First-principles data

## monoclinic hafnium(IV) oxide, hafnium-site palladium (Pd_Hf), charge -3, spin 1/2, about C1 symmetry, nucleus: Hf with 7 O at 1.95 to 2.29 Å, 3.67 Å from the atom with the most spin
PBEsol on HSE06 geometries results
remark: hardly checked against measurements for such a metal; the isotropic part lacks core polarization
Hf-177 isotropic HFCC: 7.15 MHz
axial part (A∥ − A_iso)/2 of the ¹⁷⁷Hf hyperfine tensor: -0.57 MHz